Task: estimate the r²SCAN result for the neutral $\mathrm{N_{C}}$ defect in Nb$_3$CN$_2$ (Amm2) (30-atom cell, from the pure elements).
Answer: defect formation energy -2.23 eV